DFT results

With ωB97M-V/SMD//B3LYP-D4, we obtain for the first intermediate in the aqueous cleavage of the Si-Si bond of SiF3-SiH2PH2 (a cluster model of phosphorus-doped silicon) by HF2⁻ (3 further explicit waters, etchant at 1 mol/L, associative path; at this point: adduct) a Si–Si(leaving group) Wiberg bond index of 0.87, a net atomic charge of the silicon centre from intrinsic atomic orbitals of 1.69 e and an IAO partial charge of the leaving silicon atom of 0.27 e.
With ωB97M-V/SMD//B3LYP-D4, we obtain for the intermediate in the aqueous cleavage of the Si-Si bond of SiH(SiH3)2-SiH3 (a cluster model of silicon) by F⁻ (no further explicit waters, etchant at 1 mol/L, associative path; at this point: adduct) a Si–Si(leaving group) Wiberg bond index of 0.96, a net atomic charge of the silicon centre from intrinsic atomic orbitals of 0.45 e, an IAO partial charge of the leaving silicon atom of 0.33 e and a Wiberg bond order (WBO) of the new silicon–fluorine bond of 0.33.
With ωB97M-V/SMD//B3LYP-D4, we obtain for the third transition state in the aqueous oxidation of the Si-Si bond of Si(OH)3-Si(GeH3)3 (a cluster model of SiGe) by peracetic acid (3 further explicit waters, etchant at 1 mol/L, multistep oxidation; at this point: Si-O forms, Si-Si breaks, O-O breaks and H transfer) a Si–Si(leaving group) Wiberg bond index of 0.68, a net atomic charge of the silicon centre from intrinsic atomic orbitals of 1.61 e and an IAO partial charge of the leaving silicon atom of -0.09 e.
Calculations on the second transition state in the aqueous cleavage of the Si-Si bond of SiH(OSiH3)2-SiH3 (a cluster model of silicon's native oxide) by water (helped by NH3) (3 further explicit waters, etchant at 1 mol/L, associative path; at this point: Si-Si breaks) with ωB97M-V/SMD//B3LYP-D4 yield a Si–Si(leaving group) Wiberg bond index of 0.33, a net atomic charge of the silicon centre from intrinsic atomic orbitals of 1.53 e and an IAO partial charge of the leaving silicon atom of -0.19 e.